First-principles data

formula & symmetry & system & method & remark & defect pairing energy (negative when pairing is favourable) [eV] \\
\hline
Zn4AuP7 & P1 & far pair & r2SCAN+SOC & doubtful: it includes the strain energy of another functional's geometry & -0.087 \\
ordered In$_3$Se$_{3.5}$S$_{0.5}$ & R3m, #160 & far pair & BEEF-vdW & doubtful: it includes the strain energy of another functional's geometry & 0.044 \\
GaPb$_7$S$_4$Te$_4$ & P1, #1 & middle pair & GGA-PBEsol & doubtful: the reference from which the result counts may be unsound & -0.321 \\
Ge$_2$MgSb$_7$Te$_{14}$ & Pm, #6 & close pair & LDA & doubtful: it includes the strain energy of another functional's geometry & 0.254 \\
Al$_6$CdIn$_5$N$_{12}$ & Amm2, #38 & close pair & MS1 & doubtful: it includes the strain energy of another functional's geometry & 0.064 \\
AsBi$_3$O$_3$S$_5$Sb$_3$ & Cm, #8 & close pair & rVV10 & doubtful: the cells may differ in a second way, such as a distortion that only some of them made, so their differences needn't come from the stated change & -0.184 \\
SSe$_7$Ta$_2$Zr$_2$ & Pm, #6 & close pair & PET-OMAD-S (machine-learned potential) & doubtful: it includes the strain energy of another functional's geometry & 0.013 \\
Al$_2$Ba$_6$Cu$_3$Ga$_{19}$ & P1, #1 & close pair & GGA-PBEsol & - & 0.154 \\
Li6Nb2PO6 & P1 & middle pair & SevenNet-l3i5 (machine-learned potential) & - & 0.208 \\
Ag$_4$Ge$_2$Hg$_2$PS$_7$ & C2, #5 & middle pair & OFR2 & doubtful: it includes the strain energy of another functional's geometry & 0.022 \\
Al$_2$Ga$_6$P$_2$Sb$_5$Si & P1, #1 & close pair & HSE & doubtful: it includes the strain energy of another functional's geometry & 0.122 \\
Au$_2$Ir$_6$TaY$_7$ & I4/mmm, #139 & middle pair & HSE & doubtful: it includes the strain energy of another functional's geometry & 0.046 \\
O$_{12}$Sc$_7$Sn & P1, #1 & middle pair & HSE & doubtful: the reference from which the result counts may be unsound & -1.141 \\
FMg$_3$Nb$_2$O$_7$ & Cm, #8 & far pair & PET-OMat-S+D3(BJ) (machine-learned potential) & doubtful: the cells may differ in a second way, such as a distortion that only some of them made, so their differences needn't come from the stated change & 1.831 \\
AuCa$_3$Ga$_6$Mg$_3$Pd$_5$ & C2/m, #12 & close pair & r2SCAN+SOC & doubtful: it includes the strain energy of another functional's geometry & 0.032 \\
BrS$_{11}$Ta$_6$ & P31m, #157 & middle pair & MACE-MPA-0 (machine-learned potential) & doubtful: it includes the strain energy of another functional's geometry & -0.062 \\